Simulation summary

| formula | case | method | remark | out-of-plane IR intensity per cell [km/mol] |
|---|---|---|---|---|
| alpha-cristobalite SiO2 (101) surface carrying 4.9 × 10¹⁴ single silanols/cm² | band of the symmetric Ru-C stretch of C bonded to O and Ru (one mode per cell) at the reacting site before the step O-Ru(C5H5)(CO)2* + H2O → O-Ru(OH)(CO)2* + CpH (earlier: RuCpEt(CO)2 binds at O-H and loses Et as C2H6), cell area 1.6 nm² | GGA-PBEsol | not checked against measurements; less sure, as it couples to atoms that were held | 0.1 |